* Sn2S3Se (space group P3m1), neutral S vacancy (site 1 of 3), 24-atom cell: PBE+D3(BJ) average outward relaxation of the first-neighbor shell around the defect 0.021 angstrom, maximum atomic displacement in the host lattice 0.672 angstrom